Calculations on Ag3Co3Se5S (Cm) with DFT (PBEsol) (remark: doubtful: the cell and its end members may not have kept one structure) yield an energy of mixing ΔE_mix (reference states: AgCoS₂ and AgCoSe₂, both in space group R-3m) of 4.930 meV atom⁻¹.